First-principles data

[r²SCAN] SnAlAg₂ [P4/mmm, no. 123]: electronic density of states at the Fermi level N(E_F) = 0.31 per eV per atom
[r²SCAN] SnCuLaCa [F-43m, no. 216]: electronic density of states at the Fermi level N(E_F) = 0.30 per eV per atom
[r²SCAN] La2AuSn [P21/m]: electronic density of states at the Fermi level N(E_F) = 0.85 per eV per atom
[r²SCAN] CaGe [Cmcm, no. 63]: electronic density of states at the Fermi level N(E_F) = 0.34 per eV per atom